Computed values

r2SCAN meta-GGA predicts that Bi solute in titanium diboride (P6/mmm, #191) (rich limits set by the pure elements or spontaneous vacancies, ignoring other compounds) (remark: this method missed its lab check; may not be converged with the cell's size; this route is in doubt) has an equilibrium activation energy for diffusion by the Ti vacancy mechanism, relative to its most stable site (Ti-rich limit) of 10.32 eV and an activation energy for Ti-vacancy-mediated diffusion at equilibrium under B-rich conditions, referenced to the most stable site of 6.56 eV.